crystal & method & result \\
\hline
Ia-3 Lu2O3(110) on R-3 BaSnF6(01-12) & r2SCAN+rVV10 & work of separation 1.71 J/m²; shortest distance across 2.00 Å; interface dipole -1.70 eV \\
Bi$_4$Si$_3$O$_{12}$(100) covered by HfO$_2$(001) (Pbca) & r2SCAN+rVV10 & work of separation 1.24 J/m²; shortest distance across 2.04 Å; interface dipole 0.75 eV \\
In$_{0.0625}$Al$_{0.4375}$Ga$_{0.5}$As$_{0.6875}$Sb$_{0.3125}$/Al$_{0.5625}$In$_{0.4375}$As heterojunction (substrate: InP(110)) & HSE06 + SOC & electron barrier from the first layer into the second -0.131 eV; hole barrier from the first layer into the second 0.419 eV; calculated first layer's gap 1.210 eV; calculated second layer's gap 1.497 eV \\
Ir$_4$Si$_5$(001) covered by NbSb$_2$(20$\bar{1}$) & r2SCAN+rVV10 & work of separation 1.66 J/m²; shortest distance across 2.49 Å; contact potential 0.60 eV \\